Computed values

When a (010) slab of PdAuF4 (palladium gold fluoride) (C2/c) (2 F termination above 2 Au) is calculated with r2SCAN, the work function is 8.21 eV. When the (0001) surface of hcp Ag (P63/mmc) (ending in Ag over Ag) is calculated with r2SCAN, the surface energy is 0.92 J/m². Experimentally, Ag (Fm-3m) has a mean surface energy of 1.14 J/m² (crystal-vapor). We ran r²SCAN with HSE06 band edges on N on S's site in Li2CdSiS4 (Pmn21) (site 2a at 0 0.69 0.34) (remark: further charges may be stable) and found that its emission width at 300 K (electron capture at charge 0) is 0.52 eV. We ran r2SCAN on vanadium arsenide (VAs) (Cmcm) and found that its nearest neighbours (V–As) is 2.53 Å. When the (101) surface of TbNi2B2 (C2/c) (ending in NiB over Tb) is calculated with r2SCAN, the surface energy is 2.36 J/m². We ran r²SCAN+U on a Va_Cr^× center in monoclinic double perovskite Sr2CrSbO6 (C2/m) (under chromium-rich conditions) and found that its defect formation energy is 8.34 eV. When the (110) surface of CaWO4 (I41/amd) (ending in 2 O over CaW) is calculated with r2SCAN, the surface energy is 0.60 J/m². When a (10-1) slab of Ba4Pt intermetallic (P2/m) (Ba termination above Ba) is calculated with r²SCAN+rVV10, the work function is 2.31 eV. When Cu3Mo2O9 (copper molybdenum oxide) (Pnma) is calculated with r2SCAN, the energy above hull is 10 meV/atom, the cohesive energy is 4.98 eV/atom and the density is 4.51 g/cm³. We ran r2SCAN on the P_Si-O_N associate in beta-silicon nitride (P6_3/m) and found that its transition level above valence band (+2/0) is 1.16 eV and its transition level above valence band (0/-2) is 3.86 eV. When a (001) slab of Zr8C3N2 (C2/m) (half a layer of C termination above 4 Zr) is calculated with r2SCAN, the outer atoms move out from slab middle (C) is -0.28 Å. We ran r2SCAN on a (105) slab of Ba2ZnO2F2 (I4/mmm) (half a layer of O termination above BaF) and found that its empty surface states below conduction bottom is 0.42 eV and its tensile surface stress averaged over directions is -0.3 N/m. We ran r2SCAN on the Ti_Hf-Lu_Hf associate in m-hafnium oxide and found that its transition level above valence band (-1/-2) is 3.63 eV and its transition level above valence band (-2/-3) is 4.66 eV. When a Mg_Sc center in double perovskite Sr2ScSbO6 (P2_1/c) is calculated with r²SCAN with HSE06 band edges, the zero phonon line (electron capture at charge 0) is 4.81 eV, the relaxation energy (electron capture at charge 0) is 1.07 eV, the mean phonon energy (electron capture at charge 0) is 56 meV, the lower bound on the Huang Rhys factor (electron capture at charge 0) is 19.3, the classical barrier to nonradiative capture (electron capture at charge 0) is 3.25 eV and the emission peak if radiative (electron capture at charge 0) is 3.74 eV. When Ge on Si's site next to a vacancy of C in 4H-SiC (P63mc) is calculated with HSE06, the transition level above valence band (+2/+1) is 1.64 eV, the transition level below conduction band (+2/+1) is 1.50 eV, the transition level above valence band (+1/0) is 1.71 eV, the transition level below conduction band (+1/0) is 1.43 eV, the transition level above valence band (0/-1) is 2.67 eV and the transition level below conduction band (0/-1) is 0.47 eV. When the (100) surface of PrNi4Cd (F-43m) (ending in half a plane of Cd over 2 Ni) is calculated with r2SCAN, the work function is 4.15 eV. We ran r2SCAN on a (131) slab of MgAu2 intermetallic (Cmcm) (MgAu2 termination above MgAu2) and found that its tensile surface stress averaged over directions is 2.5 N/m. When the N_i-Ga_Al associate in wurtzite aluminum nitride (P6_3mc) is calculated with r2SCAN, the metastable transition level above valence band (-2/-3) is 3.72 eV. We ran r²SCAN on a learned potential's paths on Ga migration by the vacancy mechanism in Ga8BiAs7 (F-43m) (charge: 3, path: the easiest) and found that its migration barrier is 1.92 eV. We ran HSE06 on a (110) slab of orthorhombic cordierite Mg2Al4Si5O18 (half a layer of Al2Si2 termination above 4 O, from the bulk band edges) and found that its electron affinity is 1.60 eV. We ran r2SCAN on the (010) surface of Sr6Pt(CN2)2N3 (P21212) (ending in N over C, N and Sr, from the bulk band edges) and found that its ionization potential is 3.06 eV. When a (100) slab of NiSi64 (nickel silicide) (P-43m) (8 Si termination above 8 Si, 8 Si, 8 Si, 8 Si, 8 Si and NiSi8, from the bulk band edges) is calculated with r2SCAN, the ionization potential is 5.48 eV. We ran HSE06 on the Va_C-Ge_C associate in cubic diamond (carbon) and found that its net spin moment (charge +1) is 1 μB, its net spin moment (charge 0) is 2 μB, its net spin moment (charge -1) is 1 μB and its net spin moment (charge -2) is 0 μB. When interstitial H in ZnP2S6 (C2/c) is calculated with HSE06, the transition level above valence band (+1/-1) is 1.39 eV and the transition level below conduction band (+1/-1) is 1.66 eV. When MgMo3S4 (magnesium molybdenum sulfide) (P-1) is calculated with r2SCAN, the energy of formation is -0.98 eV per atom. We ran HSE06 on a Cu_Ga center in AgCuGa2Se4 (silver copper gallium selenide) (I-4) (crystallographic site 2d, (x, y, z) = (0, 0.5, 0.75)) and found that its transition level above valence band (-1/-2) is 0.89 eV and its transition level below conduction band (-1/-2) is 0.42 eV. When a Mg_i center in spinel magnesium scandium selenide (Fd-3m) (growth conditions most conducive to defect formation) is calculated with r²SCAN with HSE06 band edges (remark: further charges may be stable), the formation energy with Fermi level at valence band top (charge +2) is -2.02 eV, the formation energy with Fermi level at valence band top (charge +1) is -0.12 eV and the formation energy with Fermi level at valence band top (charge 0) is 1.88 eV. We ran r2SCAN on SrBi2O6 (P-31m) and found that its calculated least direct gap is 2.02 eV and its calculated band gap with spin-orbit coupling is 1.81 eV. Experiment gives it a band gap of 1.93 eV (PbSb2O6 type). We ran r²SCAN+rVV10 on EuO(NO3) (Aem2) and found that its energy of formation is -1.60 eV per atom. When a Cl_O center in Ti3O3N2 (Cm) (position 2a, x/a = 0.91, y/b = 0, z/c = 0.56) is calculated with r²SCAN with HSE06 band edges, the transition level above valence band (+1/0) is 2.96 eV and the transition level below conduction band (+1/0) is 0.01 eV. When the Sc_Mg-B_Mg associate in periclase (magnesium oxide) is calculated with PBE0 (remark: B_Mg–Sc_Mg(-2) has rearranged away from the named sites), the transition level above valence band (-1/-2) is 6.69 eV. When F on Te's site in AgCuAl2Te4 (I-42m) is calculated with r²SCAN+rVV10 with HSE06 band edges, the emission width at 300 K (hole capture at charge 0) is 0.30 eV.